{"compound": "the gas-phase oxidative addition Rh(acac)(CO) + HBr → RhH(acac)Br(CO)", "system": "acac: acetylacetonate", "method": "r²SCAN-D4//ωB97X-D3(BJ)", "remark": "the same calculation in ωB97M-V missed its lab check on transition metals' reaction enthalpies", "H(products) − H(reactants) at 298 K [kJ/mol]": -164.6}
{"compound": "oxygen vacancy complexed with NH in the vicinity of the SiO2/InGaZnO4 interface (both amorphous, model 2)", "system": "0.5 Å into the amorphous InGaZnO4 from interface 1", "method": "HISS", "remark": "one site in one model; one charge is only metastable; the glass itself may hold the carrier; the passivant doesn't stay bonded at the defect; includes a wider rearrangement of the stack; an unsure charge correction; the same calculation in HSE06 missed its lab check", "Et − Ev (+5/+4), a-InGaZnO4 [eV]": 4.53}
{"compound": "amorphous HfO2 bearing 6.7 fluorine atoms per square nanometer", "system": "N atom (bonded to 2 C and Hf; one of 2 alike) of intact adsorbed Hf(NMe2)4, coverage 0.84 per nm²", "method": "r²SCAN ΔSCF on r²SCAN+rVV10 geometries", "remark": "its lab check passed, but had no case like this; one small patch, and a learned potential made the glass; the surface is metastable, as it has a lower form", "N 1s BE (vs. E_vac of the adsorbate-free surface, one-point calibration to experiment) [eV]": 403.75}
{"compound": "AlN in the flat-layer P6_3/mmc-type hexagonal structure (planarity imposed), with Zn on 16.7% and Zr on 16.7% of cation sites", "system": "clamped to the wurtzite phase's (0001) plane at -3% biaxial strain, one quasi-random Al32Zn8Zr8N48 cell", "method": "HSE06 on r²SCAN+rVV10 geometries", "remark": "not checked against measurements", "highest occupied eigenvalue with the wurtzite film's set to zero (anion alignment) [eV]": 0.19, "conduction-band edge referenced to that of the wurtzite film, with anion-site alignment [eV]": 0.20}
{"compound": "ZrSi2", "space_group": "Cmcm", "system": "C randomly substituted for Si, 5.9 per 100 lattice sites, or 9% of the Si sites", "method": "PBEsol", "RMS atomic displacement from lattice sites [Å]": 0.18, "largest eigenvalue of the strain tensor relative to the volume-matched perfect crystal, in any cell, accurate to within 2 points [%]": 1.0}
{"compound": "Ru(0001) slab with an ordered (2×2) overlayer of O adatoms in threefold hcp positions (¼ monolayer)", "system": "C atom (in C13H17HfO; bonded to 3 H and C; 3.1 Å above the adsorbate-free surface's top heavy atom) of reacted Hf(MeCp)2Me(OMe) (split into C13H17HfO (on O) and CH3 (on Ru)), coverage 0.57 per nm²", "method": "RPBE ΔSCF on r²SCAN+rVV10 geometries", "remark": "not checked against measurements; other products may be lower", "core-level C 1s binding-energy shift (relative to C bonded to 3 H and C in gaseous Hf(MeCp)2Me(OMe), after adding the adsorbate-free surface's work function) [eV]": -0.37}
{"compound": "amorphous InGaZnO4", "system": "reaction In-O + NH3 → In-NH2 + H-O of one molecule with one In-O bond, at one 2.12 Å bond picked for a low transition state, with the attacked In bonded to 6 O, and the leaving O to 1 Zn and 2 In at angles of 116° and 138° to the bond", "method": "r²SCAN on r²SCAN+rVV10 geometries", "remark": "not checked against measurements; a learned potential made the glass; other bonds change too; the search is unsure in glasses with a metal", "E(pre-reaction complex) − E(empty glass) − E(free molecule) [eV]": 0.61}
{"compound": "SiH3SiH2SiH2 adsorbed on Si-terminated CoSi2(111) precovered with 0.7 iPr-dad per nm²", "system": "1.49 nm² cell, iPr-dad: 1,4-diisopropyl-1,4-diazabutadiene", "method": "RPBE//rev-vdW-DF2", "remark": "the same calculation in rev-vdW-DF2 missed its lab check on clean surfaces; an adsorbed state may be short-lived", "energy of formation from SiH4(g) and H2(g) [eV]": -0.12}
{"compound": "NH4⁺-assisted cleavage by F⁻ of the Si–N bond in a Si(CH3)(NH2)2-NHSiH3 cluster representing SiCN in water", "system": "3 further explicit waters, etchant at 1 mol/L, its parts already together, associative path", "method": "PBE0-D3(BJ)/SMD//B3LYP-D4", "remark": "this method missed its lab check; in ωB97M-V/SMD it lies below a neighboring minimum, so is no barrier from that side", "free energy of the second transition state (2 hydrogen transfers) with respect to the isolated reactants at 25 °C [kJ/mol]": 45.2}
{"compound": "Al4Sb3As", "space_group": "P-43m", "system": "Cd on Al's site, an ordered alloy", "method": "HSE06 + a hydrogenic model with r²SCAN's band mass", "remark": "spin-orbit coupling matters here, and is left out; not converged with the cell's size; not checked against measurements", "(0/-1) CTL above the VBM [eV]": 0.06, "(0/-1) CTL below the CBM [eV]": 1.37}
{"compound": "bare wurtzite ZnO(10-10)", "system": "ordered monolayer of the carboxylic acid C13H23F3O2 (R-COOH → RCOO* + H*, R = 12,12,12-trifluorododecyl, H* on a surface anion)", "method": "BEEF-vdW on rev-vdW-DF2 geometries", "remark": "this kind of calculation missed its lab check", "grafting density σ with minimum energy per molecule (σ = 2.39, 2.98 or 3.98) [molecules/nm²]": 2.98}
{"compound": "gaseous Ir(EtCp)(cod)", "system": "name: (1,5-cyclooctadiene)(ethylcyclopentadienyl)iridium", "method": "binary-encounter-Bethe (BEB) theory on G0W0 levels//ωB97X-D3(BJ)", "remark": "not checked against measurements", "electron-impact TICS at 50 eV [Å²]": 47.4, "electron-impact TICS at 70 eV [Å²]": 49.2, "electron-impact TICS at 100 eV [Å²]": 47.3, "electron-impact TICS at 200 eV [Å²]": 36.9, "electron-impact TICS at 500 eV [Å²]": 21.4, "electron-impact TICS at 1000 eV [Å²]": 12.9}
{"compound": "dimerized Ge(100) (2×1) with a monolayer of H, one on each dimer atom", "system": "surface Ge atom (bonded to 3 Ge, and to N of the adsorbate; 0.1 Å above the adsorbate-free surface's top heavy atom) beside the adsorbed product of the step Ge-H* + SiH3(NiPr2) → Ge-NiPr2* + SiH4, coverage 0.78 per nm²", "method": "r²SCAN+rVV10", "remark": "the product may have lower forms", "d_min(Ge–Ge) [Å]": 2.48, "largest bonded Ge–Ge distance [Å]": 2.51, "germanium–nitrogen bond distance to the adsorbate [Å]": 1.83}
{"compound": "zincblende Si0.5Ge0.5", "space_group": "F-43m", "system": "substitutional Tc impurity at the Si site (Tc_Si), an ordered alloy, in its lowest form at each charge", "method": "DD-r²SCAN", "remark": "not checked against measurements", "relaxation volume ΔV_rel of the -1 charge state, Fermi energy at the valence band edge [Å^3]": 2.0, "relaxation volume of the defect with charge -1, electron chemical potential at the CBM [Å^3]": 4.6, "formation energy shift per percent of tensile biaxial (001) strain, q = -1, at EF = EV [meV/%]": -14, "dE_f/dε (uniaxial stress ∥ [110], tensile ε > 0, q = -1, EF = E_VBM) [meV/%]": -7}
{"compound": "cyclic CCHCHCHCCHCHCH adsorbed on the Rh(100) surface", "method": "rev-vdW-DF2", "net adsorbate charge (Bader partitioning of the electron density) [e]": -0.49, "work function change upon adsorption at one adsorbate per 1.16 nm² [eV]": -0.96, "top harmonic vibrational frequency of the adsorbed species [cm^-1]": 3050}
{"compound": "amorphous 10:1:1 indium-gallium-zinc oxide", "system": "O atom (bonded to 4 In; 2.61 Å from the defect) at interstitial H (charge +1; as a hydroxyl; nearest metals In at 2.5 Å, In at 2.6 Å, In at 2.6 Å, In at 2.8 Å and In at 3.1 Å)", "method": "r²SCAN", "remark": "such values missed their lab check; a learned potential made the glass; includes a lasting rearrangement of the glass", "¹⁷O NMR quadrupolar coupling parameter C_Q [MHz]": -3.56, "asymmetry ηQ of the quadrupole coupling tensor": 0.83}